DFT results

1. C9H7ClN2O2 (P-1): r²SCAN+rVV10 mean electron mass 5.30 m_e
2. K2PuBr5 (Pnma): r²SCAN+U energy above hull 0.0 meV/atom, density 4.61 g/cm³